DFT results

According to DFT-PBEsol, LaHfN2 [R-3m, No. 166] has a formation energy of -1.6 eV per atom. At the DFT-r2SCAN level, ZrZn3 [Pm-3m, No. 221] shows a shear modulus G of 45 GPa and a Young's modulus (Y) of 119 GPa. At the r²SCAN, against HSE06's band edges level, a hydrogen interstitial defect in Ca5La2Ti8O24 [Pm, No. 6] shows a ΔE_form(H_i, q = +1, EF = E_VBM) for a H2 gas reservoir of -2.84 eV. At the DFT-r2SCAN level, a HfTa2Fe2CuInSb2(021) slab [Imm2, No. 44] (non-spin-polarized) (remark: may be polar) shows a specific surface energy of 2.0 J/m². According to DFT-r2SCAN, the (001) surface of Ag8Ru8O27 [Pm] (remark: perhaps lowered by a distortion) has a specific surface energy of 0.8 J/m². According to DFT-HSE06, NaGeNbO5 [P2_1/c, No. 14] has a calculated smallest direct gap of 4.88 eV. According to r²SCAN+D4, Ge8SbTe [Cmc2_1, No. 36] has a D_calc of 5.30 g/cm^3. At the DFT-r2SCAN level, Sc3NiPt2 [P-3m1, No. 164] shows a D_calc of 9.46 g/cm^3, an energy relative to competing phases of 1 meV per atom, an E_coh of 5.73 eV per atom and a density of states at the Fermi energy of 0.59 per eV per atom. At the r²SCAN+rVV10 level, Ti2TaFe6AlSi2 [Immm, No. 71] shows a D_calc of 8.25 g/cm^3, an energy relative to competing phases of 29 meV per atom and an E_coh of 5.53 eV per atom. At the DFT-HSE06 level, norbergite-type Al3BO6 shows a calculated bandgap of 7.6 eV. At the r²SCANh level, Cu8HgCd15In7BS32 [P1, No. 1] shows a calculated bandgap of 1.4 eV. According to r²SCAN+U, LiFeAs2O7 [C2, No. 5] has a formation energy of -1.7 eV per atom. At the r²SCAN+rVV10 level, Ba2CuSi [R3m, No. 160] shows a bulk modulus of 13 GPa. At the DFT-r2SCAN level, ScTaW2C4 [Pnma] shows a D_calc of 12.25 g/cm^3, an energy relative to competing phases of 19 meV per atom, an E_coh of 7.78 eV per atom and a density of states at the Fermi energy of 0.10 per eV per atom. According to DFT-r2SCAN, Ni8Rh4GeSb8Te7 [P3m1] has a D_calc of 8.05 g/cm^3, an energy relative to competing phases of 83 meV per atom, an E_coh of 3.83 eV per atom and a density of states at the Fermi energy of 0.38 per eV per atom. At the r²SCAN+rVV10 level, a Li3Al3SiTe4Se4(001) slab [P2, No. 3] shows a specific surface energy of 0.7 J/m². At the DFT-r2SCAN level, the (111) surface of CaNd2Os3Si9 [Fmm2] shows a specific surface energy of 1.5 J/m². According to DFT-r2SCAN, a Zr2Ir(211) slab [I4/mcm, No. 140] has a specific surface energy of 1.9 J/m². At the derived from HSE06, and from the study of a defect (r²SCAN, against HSE06's band edges, with one trapped carrier's self-interaction removed), and from the study of a defect (r²SCAN, against HSE06's band edges) level, a hydrogen interstitial defect in KTaSi2O7 [P4bm, No. 100] shows a ΔEf(H⁺) for EF at the donor level of hydrogen of 1.56 eV. At the DFT-r2SCAN level, Ba5PtTi24O54 [Pmm2, No. 25] shows an average volume per atom of 12 Å³/atom. At the DFT-PBEsol level, the (211) surface of A15 Mo3Al [Pm-3n] shows a work function of 4.3 eV. At the DFT-r2SCAN level, pyrochlore yttrium pyrogermanate shows a CB to CB+1 separation ΔE at the CBM k-point of 1.54 eV, a minimum VB1–VB2 splitting over states near the VBM of 0.00 eV, an effective hole mass mh* along the direction of smallest mass of 2.58 m₀, a hole effective mass in the heaviest direction of 2.58 m₀, an absolute VBM offset between spin channels of 0.00 eV and an energy separation to the next band at the valence band maximum of 0.17 eV. According to DFT-r2SCAN, Ti2VN3 [P6_3/mmc, No. 194] has a D_calc of 5.69 g/cm^3, an energy relative to competing phases of 81 meV per atom, an E_coh of 6.40 eV per atom and a density of states at the Fermi energy of 0.36 per eV per atom. According to r²SCAN+rVV10, In4TeSe3 [R3m] has an average volume per atom of 31 Å³/atom. At the DFT-r2SCAN level, ScPtAl [P6_3/mmc, No. 194] shows a r.m.s. velocity on the Fermi surface of 6.68 10⁵ m/s, an ωp,a of 4.61 eV, a plasma frequency ωp along b of 4.61 eV and an ωp,c of 6.07 eV. At the HSE06+D3 level, zincblende gallium antimonide [F-43m, No. 216] shows a calculated bandgap of 1.1 eV. In experiments on it, the band gap is 0.72 eV (sphalerite). At the DFT-r2SCAN level, Ba8Lu3HfTa4O24 [Pm-3m, No. 221] shows a formation energy of -3.5 eV per atom. According to DFT-r2SCAN, Ti2GeC MAX phase has a formation energy of -0.9 eV per atom. At the r²SCAN+rVV10 level, the (01-12) surface of Sc4Zr9S24 [P-3m1] shows a specific surface energy of 0.7 J/m². According to r²SCAN+rVV10, the (101) surface of YIrTe4 [Pnma] has a work function of 5.2 eV. According to DFT-r2SCAN, the (0001) surface of CsSc2ThAsTe3 [R3m] has a specific surface energy of 0.3 J/m². According to r²SCAN+rVV10, CsGa(SeO4)2 [R-3, No. 148] has a bulk modulus of 32 GPa.